DFT results

| compound | case | functional | remark | energy to incorporate germanium from rutile-structured GeO₂ while expelling monoclinic ZrO₂ [eV per Ge] | Δ(E_vac,near − E_vac,far) on doping (faces near to and far from the dopants) [eV] |
|---|---|---|---|---|---|
| vacuum-separated ZrO₂ (1̄11) slab containing 6 cation layers and constructed from the monoclinic structure (space group P21/c) | bare, doped with 1 Ge for Zr per 44 Å² cell, dopants in the outermost cation layer | r²SCAN on r²SCAN+rVV10 geometries | not checked against measurements | 0.542 | -0.13 |